Calculated properties

crystal, symmetry, theory, remark, result
Ac2MgCoO6, Fm-3m, r2SCAN+U, -, absolute local spin moment on Co including SOC 0.98 Bohr magnetons
Cs3La2NpSe6, C2/m, r2SCAN+rVV10, -, minimum neptunium–selenium bond distance d_min 2.97 Å; minimum lanthanum–selenium bond distance d_min 3.03 Å; minimum cesium–selenium bond distance d_min 3.60 Å
NbAuAl2, "P4/mmm, no. 123", r²SCAN, -, minimum gold–aluminum bond distance d_min 2.80 Å; minimum niobium–aluminum bond distance d_min 2.80 Å
Nb12InAl3, Pmmm, r²SCAN, -, average Bader volume per Nb atom 18.1 Å3; average Bader volume per In atom 20.9 Å3; average Bader volume per Al atom 15.2 Å3
Pd15GaBi4, P4/mmm, r²SCAN, -, palladium 4d occupation number per atom 9.3; band center ε_4d − E_F of occupied Pd states -2.95 eV; gallium 4s occupation number per atom 1.3; band center ε_4s − E_F of occupied Ga states -6.65 eV; gallium 4p occupation number per atom 1.9; band center ε_4p − E_F of occupied Ga states -4.12 eV
AcAgOS, "P4/nmm, no. 129", r²SCAN, -, electron effective mass 0.31 mₑ
Sc3RhPt2, Cmmm, r²SCAN, -, theoretical electronic band gap E_g with SOC included 0.00 eV
Fr2H2Po, "C2/c, no. 15", r2SCAN+rVV10, -, electron effective mass 1.30 mₑ
Ta4MoFe, "P4/mmm, no. 123", r2SCAN+SOC, -, m_orb(Fe) for M ∥ c 0.062 Bohr magnetons; orbital magnetic moment of iron with spins along the a axis 0.055 Bohr magnetons
Ca3Pd4In2, C2/m, r²SCAN, "metallic, and in good metals electrons carry most of the heat", "Pugh's ductility index (B/G) 2.83; longitudinal wave speed c_L 3.82 km s⁻¹; v_t 1.87 km s⁻¹; average elastic wave velocity v_m 2.10 km s⁻¹; θ_Debye 221 K; κ_ph,min 0.53 W/m-K"
MgNi2-type ZrFe2, -, r²SCAN, -, "plasma frequency 2.76 eV; root mean square (RMS) electron velocity on the Fermi surface 2.70 ×10⁵ m/s; product of electrical resistivity ρ and carrier mean free path λ 18.6 ×10⁻¹⁶ Ω m²; minimum unscreened plasma frequency 2.75 eV; ω_p,max 2.77 eV; ρ_0λ along the best axis 17.1 ×10⁻¹⁶ Ω m²"
Eu(SH)Br, "P63mc, no. 186", r2SCAN+rVV10, -, enthalpy of formation -1.50 eV/atom
La2Sn, "Pnma, no. 62", r²SCAN, -, Re ε_r at 633 nm wavelength -0.53; Im(ε) at 633 nm 20
Ca2TeO5, "P21/c, no. 14", r²SCAN, -, atomic volume 13.1 Å³/atom
HfZrMoZn, "P4mm, no. 99", r²SCAN, -, atomic volume 18.4 Å³/atom
orthorhombic potassium sulfocyanate, -, r²SCAN, -, average net Bader charge per K atom 0.86 e; average net Bader charge per C atom 0.51 e; average net Bader charge per N atom -1.46 e; average net Bader charge per S atom 0.09 e
Tl2HgBe2F8, "R-3m, no. 166", r2SCAN+rVV10 shifted to the HSE06 gap, -, zero-frequency electronic refractive index 1.76; electronic dielectric constant 3.10; real part of the complex refractive index at 589 nm 1.80; optical anisotropy Δn in the long-wavelength limit 0.005; optical birefringence at 589 nm 0.009; Abbe coefficient 29
TlCeMnS3, "Pnma, no. 62", r²SCAN, -, thallium 6s occupation number per atom 1.9; centroid of the occupied Tl 6s PDOS (E_VBM = 0) -5.18 eV; thallium 6p occupation number per atom 0.9; cerium 5d occupation number per atom 1.7; cerium 4f occupation number per atom 1.2; centroid of the occupied Ce 4f PDOS (E_VBM = 0) -0.27 eV
ScMgHf2N, "P4/mmm, no. 123", r²SCAN, -, enthalpy of formation -0.77 eV/atom
BaMgHF3, Cmcm, r2SCAN shifted to the HSE06 gap, -, real part of the refractive index for E ∥ a at 589 nm 1.59; real part of the refractive index for E ∥ b at 589 nm 1.57; index of refraction along c at a wavelength of 589 nm 1.62
BiScO4, "Cmmm, no. 65", r²SCAN, -, bismuth 6s occupation number per atom 1.0; centroid of the occupied Bi 6s PDOS (E_VBM = 0) -8.91 eV; bismuth 6p occupation number per atom 1.1; centroid of the occupied Bi 6p PDOS (E_VBM = 0) -4.18 eV; scandium 3d occupation number per atom 1.1; centroid of the occupied Sc 3d PDOS (E_VBM = 0) -2.55 eV
Hg2SbF5, "P1, no. 1", r2SCAN+rVV10, -, hole mass 12° off [11−1] 0.63 mₑ; hole mass 10° off [011] 1.6 mₑ; hole mass 14° off [1−10] 5.4 mₑ
Y2Ni2Ge, "C2/c, no. 15", r²SCAN, -, g(E_F) 0.58 per eV per atom
SrIr3, "R-3m, no. 166", r²SCAN, -, DOS at the Fermi level (SOC included) 1.04 per eV per atom